First-principles data

YFeF6 in Fm-3m
functional: r2SCAN+U
mean Bader basin volume (Y): 12.6 Å³
mean Bader basin volume (Fe): 7.2 Å³
mean Bader basin volume (F): 17.0 Å³

Sn₂GeTe₃ in P-3m1, #164
functional: r2SCAN+rVV10
mean Bader basin volume (Sn): 25.3 Å³
mean Bader basin volume (Ge): 20.9 Å³
mean Bader basin volume (Te): 35.6 Å³

Y₂Rh₅InSi₂ in P4/mbm, #127
functional: DFT-r2SCAN
mean Bader basin volume (Y): 14.0 Å³
mean Bader basin volume (Rh): 19.7 Å³
mean Bader basin volume (In): 18.0 Å³
mean Bader basin volume (Si): 11.0 Å³

Ca4ScSn3 in I4/mcm
functional: DFT-r2SCAN
mean Bader basin volume (Ca): 16.2 Å³
mean Bader basin volume (Sc): 14.8 Å³
mean Bader basin volume (Sn): 51.3 Å³